Calculated properties

monoclinic CN2S2Cl2 (space group P2_1/m) / r²SCAN+rVV10 / ρ: 2.26 g/cc / E_compound − E_competing phases: 226 meV atom⁻¹ / cohesive energy Ec: 3.65 eV/atom
monoclinic Y3MnO6 (space group C2/m) / r²SCAN+U / V/N: 13.4 Å³ per atom
Th3P2N2 (space group R-3m) / HSE / computed band gap: 1.08 eV
(010)-oriented orthorhombic CaNbO3 surface (space group Pnma) / GGA-PBEsol / E_vac − EF: 2.92 eV
Co2TaGe (space group P63/mmc) / r²SCAN / V/N: 13.1 Å³ per atom
P2O5 (space group Fdd2) / HSE / computed smallest direct gap: 7.67 eV
tetragonal LiFe2AlSi2 (space group P4mm) / r²SCAN / bulk elastic modulus: 105 GPa
trigonal PaHfW (space group P3m1) / r²SCAN / E_form: 0.22 eV/atom
orthorhombic Ba2Mg3O5 (space group Immm) / r²SCAN / E_form: -2.82 eV/atom
Li8Fe7CoAs8 (space group P-4m2) / r²SCAN (remark: the magnetic order is undecided) / net spin moment: 0.00 μB per atom
trigonal C3Sb4 (space group P-3m1) / r²SCAN+rVV10 / ρ: 5.45 g/cc / E_compound − E_competing phases: 29 meV atom⁻¹ / cohesive energy Ec: 4.87 eV/atom / DOS at EF: 0.07 per eV per atom
hexagonal KGd4H3Br8 (space group P-6m2) / r²SCAN / ρ: 4.76 g/cc / E_compound − E_competing phases: 40 meV atom⁻¹ / cohesive energy Ec: 3.87 eV/atom